Calculations on bond cleavage in adsorbed SiBr2Cl yielding SiBrCl* + Br* on the Mo/Si termination of tetragonal MoSi2(110) with rev-vdW-DF2 yield a Si–Br distance in the transition state, breaking bond of 3.06 angstrom, an imaginary frequency of the transition state (magnitude, rigid slab) of 42 cm⁻¹, a net Bader charge on the adsorbate in the activated complex of -0.58 e and a change in forward activation energy on including zero-point energy of 0.00 eV.